Computed values

Ba2CaWO6 in I4/m (at 300 K) was studied in r2SCAN meta-GGA, where its third-order force as a percentage of the second-order force for classical thermal displacements equals 15, its percent of heat-carrying phonon scattering due to four-phonon processes equals 27 and its percent of lattice heat conduction due to interband phonon tunneling equals 23.
Within r2SCAN+U, CaFeTeO₆ in P-31c, No. 163 (remark: Force constants that were fitted to randomly displaced supercells do give a clearly imaginary mode, which these waves may have missed) is found to have a heat capacity per unit mass at constant volume and 298 K of 0.522 J g⁻¹ K⁻¹.
Mobile holes (h⁺) in β-dialuminium titanium pentaoxide was studied in HSE06 + SOC, where its thermoelectric power at 600 K and a carrier density of 1e+18 cm⁻³ equals 624 uV/K, its thermoelectric power at 600 K and a carrier density of 1e+19 cm⁻³ equals 427 uV/K, its thermoelectric power at 600 K and a carrier density of 1e+20 cm⁻³ equals 239 uV/K and its thermoelectric power at 600 K and a carrier density of 1e+21 cm⁻³ equals 115 uV/K.
Within r2SCAN + SOC, mobile holes (h⁺) in SrPdF₆ in R-3, No. 148 (remark: The holes are so heavy that they may hop rather than move in bands, which the calculation assumes) is found to have a thermoelectric power at 900 K and a carrier density of 1e+18 cm⁻³ of 882 uV/K, a thermoelectric power at 900 K and a carrier density of 1e+19 cm⁻³ of 684 uV/K, a thermoelectric power at 900 K and a carrier density of 1e+20 cm⁻³ of 485 uV/K and a thermoelectric power at 900 K and a carrier density of 1e+21 cm⁻³ of 286 uV/K.